Q: What does r²SCAN give for orthorhombic perovskite terbium scandate (remark: 4f moments left out)?
A: The magnetization M is 0.00 Bohr magnetons per atom.

Task: estimate the r²SCAN+rVV10 result for hexagonal ordered TlI0.5Br0.5 (P63/mmc, No. 194).
Answer: magnetization M 0.00 Bohr magnetons per atom

Task: estimate the PBEsol result for hexagonal ditantalum nitride (P-31m, No. 162).
Answer: magnetization M 0.00 Bohr magnetons per atom

Task: estimate the r²SCAN+rVV10 result for tetragonal BeV2O6 (I-42d, No. 122).
Answer: magnetization M 0.00 Bohr magnetons per atom

Task: estimate the r²SCAN result for tetragonal Zr5Ir3N (I4/mcm, No. 140).
Answer: magnetization M 0.00 Bohr magnetons per atom

Q: What does r²SCAN+rVV10 give for antiperovskite Ca3SbN?
A: The magnetization M is 0.00 Bohr magnetons per atom.

Q: What does PBEsol give for orthorhombic LaY3 (Cmcm, No. 63)?
A: The magnetization M is 0.00 Bohr magnetons per atom.

Task: estimate the r²SCAN+rVV10 result for orthorhombic ThAlH2 (Cmcm, No. 63).
Answer: magnetization M 0.00 Bohr magnetons per atom

Q: What does r²SCAN give for monoclinic SbO2(OH) (Cc, No. 9)?
A: The magnetization M is 0.00 Bohr magnetons per atom.

Q: What does r²SCAN give for tetragonal LiBH4 (lithium borohydride) (I-4, No. 82)?
A: The magnetization M is 0.00 Bohr magnetons per atom.

Task: estimate the PBEsol result for rhombohedral BaAl2O(BO3)2 (R32, No. 155).
Answer: magnetization M 0.00 Bohr magnetons per atom

Q: What does r²SCAN give for trigonal SnNb2O6 (tin niobate) (P-3, No. 147)?
A: The magnetization M is 0.00 Bohr magnetons per atom.

Task: estimate the r²SCAN+rVV10 result for hexagonal Hf6AlPb2 (P-62m, No. 189).
Answer: magnetization M 0.00 Bohr magnetons per atom

Task: estimate the r²SCAN result for hexagonal Li6BeO4 (P63mc, No. 186).
Answer: magnetization M 0.00 Bohr magnetons per atom

Task: estimate the r²SCAN result for rhombohedral K2Ge(OH)6 (R-3, No. 148).
Answer: magnetization M 0.00 Bohr magnetons per atom

Q: What does r²SCAN give for TlCaBr3 (Cmcm)?
A: The magnetization M is 0.00 Bohr magnetons per atom.